Calculated properties

r2SCAN gives an O atom (bonded to 1 In and 2 Ga; 3.55 Å from the defect) at interstitial H (charge -1; as a hydroxyl; nearest metals Ga at 2.6 Å, Zn at 2.6 Å, Zn at 2.8 Å, In at 2.9 Å and In at 3.1 Å) in InGaZnO4 in the amorphous phase (remark: not checked against measurements; a learned potential made the glass; metals trap two of the electrons, and in HSE06 such forms are almost never as stable as charge +1; without the cell's charged background, about 0.2 eV higher per unit of positive charge; with the core hole its sign may differ) an initial-state ΔBE(O 1s) vs. the O mean in the defect-free film of 0.27 eV and an initial-state O 1s core-level binding energy shift relative to the same atom in the defect-free structure of 0.15 eV.